{"formula": "Mg3O6Sn2Zn", "sg": "No. 99", "case": "at 6 GPa", "xc": "HSE06+D3", "volume change [%]": -16.88}
{"formula": "Y7Ni2TeSe", "sg": "Imm2", "case": "-0.5% uniaxial strain along [001]", "xc": "GGA-PBEsol", "energy relative to the unstrained structure [meV per atom]": 0.115, "uniaxial stress (tension positive) [GPa]": -0.347}
{"formula": "AgCo", "sg": "No. 11", "xc": "MACE-MPA-0 (machine-learned potential)", "remark": "doubtful", "minimum optical phonon frequency ω_min at the Γ point (imaginary modes negative) [cm⁻¹]": 44.80}
{"formula": "NpOs2Si2", "sg": "No. 139", "xc": "MACE-MPA-0 (machine-learned potential)", "mean atomic volume [Å^3/atom]": 17.0}
{"formula": "CoTaTi", "sg": "No. 69", "xc": "r²SCAN", "longest Co bond length in the first coordination shell [Å]": 2.571}
{"formula": "Al4Lu2NiSi2", "sg": "No. 139", "xc": "GGA-PBEsol", "mass density [g/cc]": 6.236, "mean nearest-neighbour distance [Å]": 2.551, "unit-cell parameter a [Å]": 4.022, "c-axis length [Å]": 18.86, "⟨d⟩ from the Lu site to its 9 NNs [Å]": 2.927}
{"formula": "IrPY", "sg": "No. 187", "xc": "HSE", "density of electronic states g(E) within roughly 0.2 eV on either side of the Fermi level [states/eV per atom]": 0.450, "average electron speed at the Fermi level [10⁵ m/s]": 6.652}
{"formula": "CdI2-type silicon disulfide", "xc": "mBEEF", "calculated minimum direct energy gap [eV]": 2.559}
{"formula": "CN5Zr6", "sg": "No. 12", "xc": "r²SCAN", "minimum first-shell distance around Zr [Å]": 2.272, "longest Zr bond length in the first coordination shell [Å]": 2.341}
{"formula": "AlNNd2O3", "sg": "No. 107", "xc": "HSE12s", "calculated energy gap [eV]": 2.16}
{"formula": "Sc3AuGa3Ge2", "sg": "P-62m", "case": "on the lattice of Sc3NiGa3Ge2", "xc": "GGA-PBEsol", "bulk modulus [GPa]": 130}
{"formula": "GeN2Na2", "sg": "No. 12", "xc": "PET-OMat-S+D3(BJ) (machine-learned potential)", "minimum optical phonon frequency ω_min at the Γ point (imaginary modes negative) [cm⁻¹]": 104.4}
{"formula": "HfSnTe4", "sg": "No. 164", "case": "at 8 GPa", "xc": "HSE06+D3(BJ)", "calculated energy gap [eV]": 0.00}
{"formula": "PPbPt5", "sg": "No. 123", "case": "(110) plane strained biaxially by +2.4%, remaining dimensions unchanged", "xc": "HSE", "density of electronic states g(E) within roughly 0.2 eV on either side of the Fermi level [states/eV per atom]": 0.249, "energy relative to the unstrained structure [meV per atom]": 24.32, "half-trace of the in-plane stress tensor (compression negative) [GPa]": 9.232}
{"formula": "SrCuCrS3", "sg": "Cmcm", "case": "spins 120° spiral", "xc": "PBEsol+U", "highest spin moment of any atom [μ_B]": 2.964, "magnetic energy difference ΔE vs. the FM-start calculation [meV per Cr atom]": 28.55}
{"formula": "ordered LaAs0.8Sb0.2", "sg": "No. 139", "case": "biaxially strained by -0.75% in the (001) plane", "xc": "SG4", "mean atomic volume [Å^3/atom]": 29.0}
{"formula": "Cd3Se4TeZn2", "sg": "No. 160", "xc": "Stillinger-Weber (force field)", "mean atomic volume [Å^3/atom]": 26.6}
{"formula": "CrRuV6", "sg": "No. 123", "xc": "GGA-PBEsol", "density of electronic states g(E) within roughly 0.2 eV on either side of the Fermi level [states/eV per atom]": 1.008}
{"formula": "Ag2CdPbS3Te", "sg": "Cm", "xc": "HISS", "mean atomic volume [Å^3/atom]": 27.1}
{"formula": "N4Ta2VW", "sg": "No. 156", "xc": "LDA", "density of electronic states g(E) within roughly 0.2 eV on either side of the Fermi level [states/eV per atom]": 0.259}
{"formula": "Co6HfSc4Ta", "sg": "No. 139", "xc": "SevenNet-0 (machine-learned potential)", "mean atomic volume [Å^3/atom]": 15.2}
{"formula": "I4MgV", "sg": "No. 12", "case": "spin-parallel state", "xc": "LMBJ", "magnetization M [μB per atom]": 0.50}
{"formula": "Co2Fe4Pd", "sg": "No. 107", "case": "biaxially strained by -0.8% in the (110) plane", "xc": "r²SCAN", "mean atomic volume [Å^3/atom]": 12.0}
{"formula": "Ge2Nb3SiV3", "sg": "No. 189", "case": "ferromagnetic (0001) planes stacked antiferromagnetically", "xc": "GGA-PBEsol", "mean atomic volume [Å^3/atom]": 14.8}
{"formula": "Sn2GeSSe5", "sg": "P3m1", "xc": "r²SCAN+rVV10", "arithmetic mean of the Voigt and Reuss shear moduli [GPa]": 19.45, "polycrystalline Young's modulus (Hill) [GPa]": 49.05, "C11 [GPa]": 113.5, "C12 [GPa]": 38.16, "C13 [GPa]": 13.18}
{"formula": "P2RbTlZn2", "sg": "No. 164", "xc": "r²SCAN", "heat of formation [eV/atom]": -0.35}
{"formula": "C10H8N2O2Se", "sg": "No. 2", "xc": "HSE06+D3(BJ)", "remark": "doubtful", "electron effective mass [mₑ]": 3.20}
{"formula": "Ag2CaS4", "sg": "No. 88", "xc": "r²SCAN", "heat of formation [eV/atom]": -0.61}
{"formula": "O8RhSSe", "sg": "No. 8", "xc": "r²SCAN+D3(BJ)", "remark": "doubtful: it relaxed to a cell whose proportions differ from the given one's by over 8%", "highest spin moment of any atom [μ_B]": 0.585}
{"formula": "C5Si2Ti2V", "sg": "No. 156", "xc": "SOGGA11", "mean atomic volume [Å^3/atom]": 11.7}
{"formula": "GeBr3", "sg": "R-3", "case": "on the lattice of SiBr3", "xc": "rev-vdW-DF2", "calculated minimum direct energy gap [eV]": 2.484}
{"formula": "Co3Hf8Ni", "sg": "No. 123", "xc": "PET-OMat-S (machine-learned potential)", "mean atomic volume [Å^3/atom]": 17.8}